First-principles data

Calculations on an Rb atom inserted into amorphous Al2O3 (charge +1, mean over cells' lowest sites) with r²SCAN (remark: this method missed its lab check; a learned potential made the glass) yield a distance from Rb to its nearest atom of 2.61 Å.